First-principles data

Al diffusion along the coincidence interface of Cu(111) with Ti(0001), matched at 4:3 surface cells, rotated by 30°, Ti strained by -0.6% and -0.6% by PBEsol (remark: the same calculation in r2SCAN missed its lab check; an idealized interface; may depend on the cell's width) => activation energy for migration of the Al interstitial or interstitialcy along [1̄01] 1.11 eV, activation energy for migration of the Al interstitial or interstitialcy along [12̄1] 1.11 eV